HSE06 hybrid DFT run on Sr2Zn3O5 in Immm, neutral O vacancy (site 2 of 3), 50-atom cell, from the pure elements (remark: doubtful: it includes the strain energy of another functional's geometry) finished: defect formation energy = 4.2 eV
DFT-LDA run on TiPtS3Se in Cm, neutral Ti antisite on the Pt site, 36-atom cell, from the pure elements (remark: doubtful: it includes the strain energy of another functional's geometry) finished: defect formation energy = -2.9 eV
rMS-RPBEl run on Ta5Nb3C2N2 in P3m1, neutral C vacancy (site 2 of 2), 48-atom cell, from the pure elements (remark: doubtful: it includes the strain energy of another functional's geometry) finished: defect formation energy = 2.8 eV
r²SCAN+D4 run on GaAl2N3 in C2/m, neutral N monovacancy (site 1 of 4), 48-atom cell, from the pure elements (remark: doubtful: it includes the strain energy of another functional's geometry) finished: defect formation energy = 5.5 eV
GGA-PBEsol run on Fe2NiZnN in P4/mmm, neutral Ni monovacancy, 30-atom cell, from the pure elements finished: defect formation energy = 0.9 eV
r2SCAN meta-GGA run on Pd5Cu2Sb in Fmmm, neutral Sb antisite on the Pd site (site 2 of 3), 32-atom cell, from the pure elements finished: defect formation energy = 0.5 eV
GGA-PBEsol run on Ti2NbC2N in I4mm, neutral Ti monovacancy (next to 2 C and 4 N), 30-atom cell, from the pure elements finished: defect formation energy = 4.9 eV
MACE-MPA-0+D3(BJ) (machine-learned potential) run on InGa2AlO6 in R-3, neutral native O interstitial, 40-atom cell, from the pure elements (remark: doubtful: the cells may differ in a second way, such as a distortion that only some of them made, so their differences needn't come from the stated change) finished: defect formation energy = 1.3 eV
GGA-PBEsol run on HfTi2VN4 in P4mm, neutral N monovacancy (next to 1 Hf, 1 Ti and 4 V), 32-atom cell, from the pure elements (remark: doubtful: the cells may be in different spin or electronic states, so their differences needn't come from the stated change) finished: defect formation energy = 1.8 eV
HSE06 hybrid DFT run on CuCo2O4 in Fd-3m, neutral Co vacancy, 28-atom cell, from the pure elements (remark: doubtful: it includes the strain energy of another functional's geometry) finished: defect formation energy = 6.9 eV
r²SCAN+rVV10 run on TiTa2Fe3 in P4/mmm, neutral Ti monovacancy, 24-atom cell, from the pure elements (remark: doubtful) finished: defect formation energy = 4.5 eV
HSE06 hybrid DFT run on YCuAl in P-62m, neutral Al monovacancy, 27-atom cell, from the pure elements (remark: doubtful: it includes the strain energy of another functional's geometry) finished: defect formation energy = 2.2 eV
r2SCAN meta-GGA run on Hf3TaS7Se in P3m1, neutral Hf monovacancy (site 3 of 3), 36-atom cell, from the pure elements (remark: doubtful: it includes the strain energy of another functional's geometry) finished: defect formation energy = 7.6 eV
r2SCAN meta-GGA run on Ge5C in P-3m1, neutral C interstitial, 36-atom cell, Ge-rich finished: defect formation energy = -1.2 eV
r2SCAN meta-GGA run on LiMgFeO3 in C2, neutral Mg monovacancy, 36-atom cell, from the pure elements (remark: doubtful) finished: defect formation energy = 6.0 eV
r2SCAN meta-GGA run on Ga2AlNP2 in Cm, neutral Al antisite on the P site (site 2 of 4), 36-atom cell, from the pure elements finished: defect formation energy = 2.1 eV